DFT results

Compound; Space group; Case; Theory; Remark; Result; measured
tetragonal PrCoGe; P4/nmm; (1 0 0) surface, 4.1 Å thick layer; PBEsol+SOC; -; E_vac − EF 3.18 eV; -
Ac2SnAt2; -; atomically thin sheet; DFT (PBEsol); -; "calculated largest spacing between adjacent energy levels near the Fermi level 0.309 eV; calculated occupied-unoccupied gap 0.309 eV"; -
orthorhombic VPt5Ni6; Immm; (0 0 1) surface, 5.6 Å thick layer; MGGAC; doubtful; "electronic density of states near the Fermi level (within about 0.2 eV) 0.893 states/eV per atom; near-EF spin polarization -54.73 %; highest spin magnetic moment among all atomic sites 1.173 μB"; -
monoclinic Pd5Ag2; C2/c; -; PET-OMat-S (machine-learned potential); -; lowest zone-center optical phonon frequency (negative if imaginary) 73.57 cm-1; -
trigonal RbKNaSb; P-3m1; (10-10) surface, 9.7 Å thick layer; MS1; -; conduction band minimum below the vacuum level 2.08 eV; -
KCrO2; P63/mmc; (11-20) surface, 7.6 Å film; r2SCAN meta-GGA; not the ground state; highest spin magnetic moment among all atomic sites 2.622 μB; -
Mg2InCr3S8; R-3m; -; DFT-LDA; not the ground state; "calculated largest spacing between adjacent energy levels near the Fermi level 0.507 eV; calculated occupied-unoccupied gap 0.507 eV"; -
CoPd; Pmma; -; RPA@PBEsol; doubtful: it includes the strain energy of another functional's geometry; enthalpy of mixing ΔH_mix with respect to pure P63/mmc cobalt and P63/mmc palladium -60.81 meV atom⁻¹; -
Nb4VMn5; P4/mmm; (101) surface, 8.8 Å film; r2SCAN meta-GGA; -; E_vac − EF 3.74 eV; -
hexagonal CaCdPH; P63mc; (11-20) surface, 6.3 Å thick layer; HISS; -; calculated bandgap energy 2.29 eV; -
hexagonal Hf4AlC2Se; P-6m2; (11-20) surface, 8.3 Å thick layer; DFT-LDA; doubtful: it includes the strain energy of another functional's geometry; surface energy γ 2.47 J/m2; -
rhombohedral Pd2Ni2Zn3; R-3m; (1 0 0) surface, 10.0 Å thick layer; PBEsol+DMFT; -; "largest local d moment surviving at long times in the paramagnet 0.444 μB; largest instantaneous d-shell magnetic moment 0.966 μB; quasiparticle mass enhancement 1/Z 1.691"; -
SrCd2Ge2; I4/mmm; neutral Cd-on-Ge antisite, 25-atom cell; r2SCAN meta-GGA; -; electronic density of states near the Fermi level (within about 0.4 eV) 0.274 states/eV per atom; -
hexagonal HfAu2Al; P63/mmc; (10-10) surface, 3.8 Å thick layer; HSE06 hybrid DFT; -; electronic density of states near the Fermi level (within about 0.2 eV) 0.878 states/eV per atom; -
trigonal strontium metatantalate; P-31m; (11-20) surface, 7.9 Å thick layer; DFT (PBEsol); -; calculated bandgap energy 4.24 eV; bulk SrTa2O6 (orthorhombic, Pnma): band gap = 4.4 eV
trigonal Fe2Co3Ge; P-3m1; (10-10) surface, 3.4 Å thick layer; PBEsol+DMFT; -; "largest local d moment surviving at long times in the paramagnet 2.774 μB; largest instantaneous d-shell magnetic moment 2.923 μB"; -
orthorhombic YSc2O4; Cmcm; neutral antisite Sc on the Y sublattice, 42-atom simulation cell, with respect to the elemental phases; r2SCAN+D3(BJ)-ATM; doubtful: it includes the strain energy of another functional's geometry; formation energy 0.31 eV; -
cubic CsTe2O6; Fd-3m; neutral N in an interstitial position, 36-atom simulation cell, with respect to the elemental phases; r2SCAN meta-GGA; doubtful; formation energy 2.93 eV; -
CaCu2Zn9; P6/mmm; neutral Zn vacancy (8-fold site), 36-atom cell; DFT (PBEsol); -; electronic density of states near the Fermi level (within about 0.4 eV) 0.282 states/eV per atom; -
β-FeB4O7; -; -; r2SCAN meta-GGA; -; highest spin magnetic moment among all atomic sites 3.510 μB; -
rhombohedral CaZnSbH; R-3m; (11-20) surface, 8.6 Å thick layer; optB88-vdW; -; VBM depth below vacuum 4.29 eV; -
tetragonal Sc4FeGa3; P4/mmm; -; HSE06 hybrid DFT; -; electronic density of states near the Fermi level (within about 0.4 eV) 0.252 states/eV per atom; -
RuCu3S4; I-42m; -; r2SCAN meta-GGA; -; "unit-cell edge length a 5.224 Å; c 10.31 Å"; -
monoclinic La4Sb3O4; C2; neutral Sb monovacancy (8-fold site), 33-atom simulation cell, with respect to the elemental phases; BLYP; doubtful: it includes the strain energy of another functional's geometry; formation energy -0.61 eV; -
SrCaAg2; -; (110) surface slab, approx. thickness 11 Å, Mg instead of the outermost Ca; r2SCAN meta-GGA; -; E_vac − EF 2.73 eV; -
Cs2PbF6; P-3m1; (11-20) surface, 12.8 Å film; HSE06 hybrid DFT; -; conduction band minimum below the vacuum level 3.80 eV; -
cubic ZrRuCoGa; F-43m; (1 1 0) surface, 10.8 Å thick layer; HSE06 hybrid DFT; -; calculated bandgap energy 0.00 eV; -
tetragonal Ga3Al2N2P3; I-4m2; (1 0 0) surface, 5.4 Å thick layer; r2SCAN meta-GGA; -; conduction band minimum below the vacuum level 4.72 eV; -
orthorhombic Zr3Fe; Cmcm; (1 0 0) surface, 8.1 Å thick layer; DFT (PBEsol); -; surface energy γ 1.97 J/m2; -
tetragonal Mn2Co4SnPb; P4/mmm; -; DFT (PBEsol); -; mean atomic volume 13.2 Å³ per atom; -
tetragonal Nb3Si2; P4/mbm; (1 0 1) surface, 10.8 Å thick layer; DFT (PBEsol); -; surface energy γ 2.70 J/m2; -
Heusler TiCo2Al; Fm-3m; Pt dopant on a Ti site, 1 in every 8 substituted; r2SCAN meta-GGA; -; energy of substitution 1.39 eV; -